DFT results

Task: estimate the r2SCAN result for NiAgF₂ (112̄0) (R3̄m) (5.8 Å thick film) (remark: doubtful).
Answer: electronic density of states near the Fermi level (within about 0.2 eV) 0.465 states/eV per atom and spin polarization around the Fermi energy -70.14 %

Task: estimate the PBEsol result for a sheet of BiSb2GaSe6.
Answer: E_vac − E_CBM 4.80 eV

Q: What does PBEsol give for Br substituting for O (site 2 of 2) in Sc3AlO6 (R-3) (1 in 24)?
A: The total spin magnetic moment of the cell is 1 μB and the maximum local spin moment is 0.154 μB.

Q: What does PET-MAD-S 1.6 (machine-learned potential) give for Sr₆AsP₂At₃ (C2/m)?
A: The formation enthalpy is -1.63 eV atom⁻¹.

Task: estimate the r2SCAN result for Ti₂InN (P6₃/mmc).
Answer: unit cell dimension a 3.070 angstrom and unit cell dimension c 14.02 angstrom
When it is measured, a = 3.07, c = 13.97 Å (hexagonal).

Q: What does HSE06 give for Pd₂NiSn₄ (101̄1) (R3̄m) (7.2 Å thick film)?
A: The electronic density of states near the Fermi level (within about 0.2 eV) is 0.360 states/eV per atom.

Q: What does r2SCAN give for BaBi₃ (3 1 1) (Pm3̄m) (7.6 Å thick film)?
A: The electron work function is 3.51 eV.

Q: What does r2SCAN+rVV10 give for K₂CuVSe₄ (1 0 0) (Fddd) (5.5 Å thick film)?
A: The computed Eg is 0.36 eV.